First-principles data

According to PET-OMat-S (machine-learned potential), Fe substituting for Al (FeAl) (site 2 of 3) in Ga2InAl3N6 (#1) (1 in 9) has a substitution energy of 4.0 eV. At the r²SCAN level, Bi substituting for Mo (BiMo) in ordered W0.5Mo0.5S0.5Te1.5 (#156) (1 in 4) (remark: doubtful: it includes the strain energy of another functional's geometry) shows a substitution energy of 3.7 eV. According to GGA-PBEsol, Ag substituting for Pt (AgPt) in Hg2Pt (#123) (1 in 8) has a substitution energy of 0.5 eV. According to optB86b-vdW, Ag substituting for Ir (AgIr) in PdIr2 (#139) (1 in 18) (remark: doubtful: it includes the strain energy of another functional's geometry) has a substitution energy of 1.0 eV. According to r²SCAN, Ca substituting for Na (CaNa) in Mo3NaSe3 (#176) (1 in 4) has a substitution energy of -0.8 eV. According to GGA-PBEsol, Pb substituting for Al (PbAl) (site 4 of 5) in Al5InN6 (#8) (1 in 10) (remark: doubtful) has a substitution energy of 5.6 eV. According to r²SCAN, Cl substituting for S (ClS) in a sheet of TiSTe (under +3% of biaxial strain in its plane, 1 in 12) has a substitution energy of -0.1 eV. According to DFT-LDA, Bi substituting for Pb in PbSiGe2 (R3m) (1 in 7) has a substitution energy of 0.4 eV. According to rSCAN, As substituting for Ge (site 2 of 5) in Ge5Si3 (P3m1) (1 in 20) has a substitution energy of 0.5 eV. According to PBE+D3, S substituting for C (SC) (site 3 of 5) in Si6C5Ge (#8) (1 in 15) (remark: doubtful: it includes the strain energy of another functional's geometry) has a substitution energy of 0.9 eV. At the DFT-LDA level, Ge substituting for N in AcN (P63mc) (1 in 24) (remark: doubtful: it includes the strain energy of another functional's geometry) shows a substitution energy of 3.0 eV. At the MACE-MPA-0 (machine-learned potential) level, P substituting for S (next to 2 Zr) in CaZrS3 (Pnma) (1 in 24) shows a substitution energy of 2.0 eV. According to DFT-LDA, Sb substituting for Nb (SbNb) in Nb2TaC3 (#164) (1 in 8) (remark: doubtful: it includes the strain energy of another functional's geometry) has a substitution energy of 6.1 eV. At the MACE-MPA-0 (machine-learned potential) level, Sb substituting for Ge (site 1 of 2) in SiGe (P63mc) (1 in 16) shows a substitution energy of 0.6 eV. At the LAK level, S substituting for Se (SSe) (site 3 of 4) in Sn3HfSe8 (#10) (1 in 16) (remark: doubtful: it includes the strain energy of another functional's geometry) shows a substitution energy of -0.2 eV. According to MACE-MPA-0+D3(BJ) (machine-learned potential), Sb substituting for Si (site 1 of 2) in ScSi2TaO8 (I-4m2) (1 in 6) has a substitution energy of 6.6 eV. According to GGA-PBEsol, N substituting for H (next to 2 Ga, 2 H and 1 Zr) in ZrGaH3 (C2/c) (1 in 18) has a substitution energy of 1.1 eV. According to r²SCAN, N substituting for C (NC) in MgCNi3 (#166) (1 in 7) has a substitution energy of -0.4 eV. At the r²SCAN level, Zn substituting for Al (ZnAl) in CuAl2 (#164) (1 in 18) (remark: doubtful: it includes the strain energy of another functional's geometry) shows a substitution energy of 0.2 eV. At the r²SCAN level, K substituting for Ba (KBa) in PtBaSi3 (#107) (1 in 5) shows a substitution energy of 1.8 eV. According to GGA-PBEsol, N substituting for O (NO) (4-fold site) in AlInO3 (#194) (1 in 18) has a substitution energy of 5.3 eV. According to DFT-LDA, Fe substituting for Mo (FeMo) in MoNbS2Se2 (#187) (1 in 4) (remark: doubtful: it includes the strain energy of another functional's geometry) has a substitution energy of 2.1 eV. At the r²SCAN level, Ta substituting for Nb in NbH (I4/mmm) (1 in 16) (remark: doubtful: the cells may differ in a second way, such as a distortion that only some of them made, so their differences needn't come from the stated change) shows a substitution energy of 0.1 eV. At the r2SCAN+D3(BJ) level, Cd substituting for Al (CdAl) in ordered Ga0.5Al0.5P (#115) (1 in 8) (remark: doubtful) shows a substitution energy of 2.2 eV. According to revPBE, N substituting for S (NS) in ordered MgS0.5Se0.5 (#119) (1 in 8) (remark: doubtful: it includes the strain energy of another functional's geometry) has a substitution energy of 3.7 eV. At the GGA-PBE level, As on a lattice site (AsSi) in diamond cubic Si (#227) (1 in 32) shows a substitution energy of 0.5 eV. At the GGA-PBEsol level, Sn substituting for Zn (SnZn) (next to 8 Al and 4 Zn) in Al5Zn3 (#10) (1 in 12) (remark: doubtful) shows a substitution energy of 0.7 eV. According to GGA-PBEsol, Nb substituting for Mo (NbMo) in MoW2Si6 (#21) (1 in 4) has a substitution energy of -0.3 eV. According to GGA-PBE, Bi substituting for W in Ta2WMo2C5 (P3m1) (1 in 4) (remark: doubtful: it includes the strain energy of another functional's geometry) has a substitution energy of 7.2 eV. At the PBE+D3 level, B substituting for C in a sheet of C (1 in 32) (remark: doubtful: it includes the strain energy of another functional's geometry) shows a substitution energy of 1.0 eV. At the PET-OMat-S (machine-learned potential) level, Sn substituting for Si (SnSi) (site 4 of 4) in GeSi2N4 (#6) (1 in 8) shows a substitution energy of 3.8 eV. At the r2SCAN+rVV10 level, Se substituting for F (SeF) in rutile NiF2 (#136) (under -0.8% of biaxial strain in the (001) plane, 1 in 16) (remark: doubtful: it includes the strain energy of another functional's geometry) shows a substitution energy of 5.7 eV.